DFT results

We ran PET-OMAD-S+D3(BJ) (machine-learned potential) on Lu1 O8 Sc1 V2 (No. 119) and found that its G_Hill is 54.57 GPa, its E_Hill is 146.6 GPa, its maximum zone-centre vibrational frequency of the computational cell is 902.8 cm-1, its mixing energy relative to ScVO4 and LuVO4 in the I41/amd structure is 6.653 meV/atom, its Poisson's ratio (Hill) is 0.343 and its aggregate compressional wave velocity V_P is 6.633 km s⁻¹.

Experimentally, CuAlS2 (I-42d) has a band gap of 3.5 eV (chalcopyrite). When chalcopyrite CuAlS2 is calculated with GGA-PBEsol, the theoretical bandgap is 1.73 eV.

When As3 Ca4 Cs1 (No. 123) is calculated with DFT-LDA, the theoretical bandgap is 0.39 eV.

When SiGe3O8 (P-4) (-2.4% biaxial strain in the (001) plane) is calculated with rigid-ion Morse (force field), the lowest zone-center optical phonon frequency (negative if imaginary) is -29.40 cm-1.